DFT results

Within LAK ΔSCF on r2SCAN geometries, an O atom (of a hydroxyl; neighbours In at 2.14 Å (which has 6 O), In at 2.17 Å (5 O); H at 0.967 Å; 0.97 Å from the defect) at interstitial H (charge +1; as a hydroxyl; nearest metals In at 2.6 Å, In at 2.7 Å, Ga at 3.0 Å, Ga at 3.1 Å and Zn at 3.1 Å) in amorphous InGaZnO4 of low density (5.24 g/cm³) (remark: a learned potential made the glass; without the cell's charged background, about 0.2 eV higher per unit of positive charge) is found to have a ΔBE(O 1s) relative to the O mean in the defect-free film of 1.31 eV. Within rev-vdW-DF2, RuH(PF2)2(PF3)* → RuH(PF2)2* + PF3* on Ru(0001) (remark: this method puts whole depositions too far uphill) is found to have a reaction energy with each species adsorbed separately of 0.08 eV. Within rev-vdW-DF2, the band of the Si-I stretch of I bonded to Si (mixed with the skeletal bend at SiH2 bonded to I and N; one mode per cell) at the reacting site after the step N-H* + SiH2I2 → N-SiH2I* + HI on β-Si3N4(0001) (NH2: 6.0 nm⁻², NH: 6.0 nm⁻²) (computational cell 1.5 nm² in area) (remark: the product may have lower forms) is found to have a bond length averaged over the stretching bonds of 2.513 angstrom. Within ωB97X-D3(BJ), gaseous Ru(cyclo[CH2CHCHCHCHCH])(CO)3 is found to have a molecular dipole moment of 2.91 D. an antiparallel bilayer of MoSe2 on WSe2 in AbA CbC stacking (sites lettered from the bottom, anions in capitals, strained to a common lattice, doped by two symmetric gates, carriers at 300 K, atoms held fixed) was studied in rev-vdW-DF2 (remark: not checked against measurements), where its proportion of carriers residing in layer 1 from the bottom for a total sheet electron density of 0.3×10¹³ cm⁻² equals 0.23, its proportion of carriers residing in layer 2 from the bottom for a total sheet electron density of 0.3×10¹³ cm⁻² equals 0.77, its proportion of carriers residing in layer 1 from the bottom for a total sheet electron density of 1×10¹³ cm⁻² equals 0.26, its proportion of carriers residing in layer 2 from the bottom for a total sheet electron density of 1×10¹³ cm⁻² equals 0.74, its proportion of carriers residing in layer 1 from the bottom for a total sheet electron density of 3×10¹³ cm⁻² equals 0.30 and its proportion of carriers residing in layer 2 from the bottom for a total sheet electron density of 3×10¹³ cm⁻² equals 0.70. the first intermediate in the aqueous cleavage of the Si-N bond of Si(OSiH3)2(NH2)-NHSiH3 (a cluster model of silicon oxynitride) by F⁻ (3 further explicit waters, etchant at 1 mol/L, associative path; at this point: adduct) was studied in ωB97M-V/SMD//B3LYP-D4, where its Wiberg bond index of the Si–N bond to the leaving group equals 0.75, its intrinsic atomic orbital (IAO) charge on the Si center equals 1.80 e, its IAO partial charge of the leaving nitrogen atom equals -1.18 e and its new-bond Si–F Wiberg index equals 0.42. breakdown of Ti(NH)Cl already adsorbed on N/Ti-terminated TiN(100) into TiCl* and NH* was studied in rev-vdW-DF2 (remark: this method missed its lab check; the saddle has no imaginary mode on a rigid slab), where its barrier height from the adsorbed reactant to the transition state equals 2.67 eV. gaseous NbCl5(NH3) (name: amminepentachloroniobium) was studied in ωB97M-V without VV10//ωB97X-D3(BJ), where its molecular dipole moment equals 3.89 D. Within harmonic transition-state theory on rev-vdW-DF2, the reaction TaCp(CO)3* → TaCp(CO)2* + CO* on Al-terminated Al3Ta(110) (remark: this method missed its lab check on barriers) is found to have a log10 kf(200 °C) in s⁻¹ of 1.1, a log10 kf(300 °C) in s⁻¹ of 3.2, a log10 kf(400 °C) in s⁻¹ of 4.7 and a log10(k_rev/s⁻¹) at 300 °C, per site at unit coverages of 2.3. A Mo atom (bonded to 1 H at 1.89 Å, 1 O at 2.14 Å and 6 Mo at 2.61 to 3.21 Å; bonded to the added H; in the electrode's outer plane) at interstitial H (1.1 Å outside the electrode's outer plane) in a stack of Mo(110)/a-Al2O3/Mo(110) stack with 6.2 extra O atoms per nm² was studied in r2SCAN ΔSCF (remark: atoms' shifts narrowly missed their lab check; one small model of the interface; the stack has a lower, rebuilt form), where its Mo 3d binding energy shift with respect to the same atom without the defect equals 0.11 eV. Within harmonic transition-state theory on optB88-vdW//rev-vdW-DF2, the BBB* → B2* + B* step on the Si-terminated PtSi(011) slab (axes b < a < c) (remark: the same calculation in rev-vdW-DF2 missed its lab check on barriers; the surface itself rearranges) is found to have a log10 kf(200 °C) in s⁻¹ of 0.7, a log10 kf(300 °C) in s⁻¹ of 2.8 and a log10 kf(400 °C) in s⁻¹ of 4.4. Within r2SCAN+rVV10//rev-vdW-DF2, SiH3Cl on Si-terminated tetragonal MoSi2(112) with 19.4 preadsorbed Mo atoms per nm² (slab area 1.24 × 10⁻¹⁴ cm² per cell) (remark: the same calculation in rev-vdW-DF2 missed its lab check on clean surfaces; an adsorbed state may be short-lived; it may split as it lands) is found to have an E_ads (negative if bound) of -1.03 eV. Within HSE, the C-N pair (C_Si–N_i) in diamond cubic Si (charge 0, spin 1/2, about C1 symmetry, nucleus: N with 3 Si at 1.73 to 1.79 Å, part of the defect, 1.73 Å from the atom with the most spin) is found to have a smallest-magnitude principal value of the ¹⁴N hyperfine tensor of 5.13 MHz, a principal component of A(¹⁴N) with the second-largest magnitude of 5.58 MHz, a principal ¹⁴N hyperfine coupling constant of largest magnitude of 8.38 MHz and a core contribution to A_iso(¹⁴N) of -0.54 MHz. Within ωB97X-D3(BJ), the product complex of the gas-phase oxygen transfer MoCl4 + N2O → MoOCl4 + N2 (triplet state) is found to have an entropy minus the summed entropies of the isolated reactants, all at 1 bar and 298 K of -93.0 J/(mol K), a Hirshfeld fragment charge (first reactant) of 0.24 e and a sum of atomic spin populations over the first reactant of 2.04. Within r2SCAN+rVV10, the reaction BH3(g) → BH2* + H* (dissociative adsorption) at the two atoms of one dimer (bare Si and bare Si) on clean Si0.75Ge0.25(001)-(2×1) (slab model with a 2.41 nm² lateral cell) (remark: this method missed its lab check on barriers; one random arrangement of the alloy) is found to have an activation barrier relative to the adsorbed state of 0.09 eV, a transition state energy with respect to the isolated reactants of -2.09 eV and an activation energy of the reverse reaction of 0.02 eV. An O atom (bonded to 3 Zn; 2.99 Å from the defect) at interstitial H (charge +1; as a hydroxyl; nearest metals Zn at 2.2 Å, Zn at 2.4 Å, Zn at 2.4 Å, Ga at 2.6 Å and Zn at 2.8 Å) in non-crystalline In–Ga–Zn oxide with [In]:[Ga]:[Zn] = 1:3:6 was studied in r²SCAN (remark: such values missed their lab check; a learned potential made the glass; includes a lasting rearrangement of the glass; the sign means little, as η is near 1), where its ¹⁷O quadrupole coupling constant (C_Q) equals -2.88 MHz and its η (EFG) equals 0.96.